When FeRh15O24 (P1) is calculated with r2SCAN+U, the modulus of elasticity in shear is 113 GPa and the elastic modulus is 295 GPa.
When Rb9In4As7 (P-1) (temperature: 400) is calculated with r2SCAN+rVV10, the c-axis lattice thermal conductivity at 400 K from the Boltzmann transport equation with r2SCAN is 0.34 W/(m·K).
We ran r2SCAN+rVV10 on MoO3 (Cm) and found that its formation enthalpy is -2.0 eV per atom. When MoO3 (orthorhombic MoO3 type, Pnma) is measured, the formation enthalpy is -180.3 kcal/mol (298 K).
When Na3LiBe2F8 (P21/c) is calculated with r2SCAN, the mass density is 2.69 g cm⁻³, the formation energy ΔE_cp relative to the most competing phases is -1 meV per atom and the cohesive energy of the solid is 4.66 eV per atom.
When CaY4ReIr2AlH24 (R3m) is calculated with Meep, on r2SCAN with the gap of HSE06, the WGP extinction ratio at 193 nm is 37.2 dB and the wire-grid polarizer transmittance at 193 nm is 24 %.
We ran r2SCAN on Ba3WC3 (11-22) (P6_3) (remark: perhaps lowered by a distortion) and found that its surface energy σ is 0.4 J/m2.
When V2SiO5 (Fddd) is calculated with r2SCAN+U, the total magnetic moment per atom is 0.0 Bohr magnetons per atom.
When Mg3MoO6 (R3) is calculated with HSE06, the formation enthalpy is -2.4 eV per atom.
When Pr2SnSb4 (Immm) is calculated with r2SCAN, the imaginary part of the interband dielectric function averaged over 800–2500 nm is 25.7, the volume-normalized absorption cross-section of a small spherical particle in water, averaged over λ = 700–1350 nm is 5.9 μm² per μm³ and the volume-normalized absorption cross-section of a small spherical particle in water, averaged over λ = 400–700 nm is 16.3 μm² per μm³.
When InAlTe2 (P6_3mc) (carriers: holes) is calculated with PBEsol, with HSE06's band energies, the relative contribution of acoustic modes to the resistivity of holes, to the nearest 5% is 15 % and the HSE06 valence-band density-of-states mass is 0.47 mₑ.
When Ra2Pd2Au (Cmcm) is calculated with r2SCAN, the formation enthalpy is -0.6 eV per atom.
We ran r2SCAN+rVV10 on PdSiSe3 (C2/m) and found that its modulus of elasticity in shear is 13 GPa and its elastic modulus is 32 GPa.
When AgNbO3 (R3c) is calculated with r2SCAN, the formation enthalpy is -2.1 eV per atom.
We ran HSE06 on Li2Ti4O9 (P2_1/m) and found that its calculated lowest direct bandgap is 4.88 eV, its mass density is 3.42 g cm⁻³ and its formation energy ΔE_cp relative to the most competing phases is 26 meV per atom.
When chalcopyrite MgSiAs2 (102) is calculated with r2SCAN+rVV10, the surface energy σ is 0.9 J/m2.
When RuBe4Al (F-43m) is calculated with isotropic Eliashberg theory in r2SCAN, the isotropic Eliashberg T_c (r2SCAN) is 0.6 K.
We ran r2SCAN on Nb2PdTe6 (C2/m) and found that its incompressibility is 32 GPa.
We ran strained cells' stresses (r2SCAN+rVV10) on Ag2MgSiSe4 (I-42m) and found that its P-wave modulus (AMSET input) is 75 GPa.
When GaAl2As3 (Imm2) is calculated with r2SCAN, the volume is 23 Å³/atom.
When Sc6IrO12 (R-3) is calculated with HSE06, the calculated lowest direct bandgap is 2.13 eV.
When TaNb5Sn2 (P-4m2) is calculated with r2SCAN, the electrical resistivity at 300 K is 149 μΩ cm.
We ran r2SCAN on Cs4HgGa12Sb6P4 (R-3) and found that its incompressibility is 48 GPa.
When Ba3CeTe7 (Imm2) is calculated with HSE06, the calculated energy gap is 0.8 eV.
When AlSnF5 (P2_12_12_1) is calculated with r2SCAN, the total magnetic moment per atom is 0.0 Bohr magnetons per atom.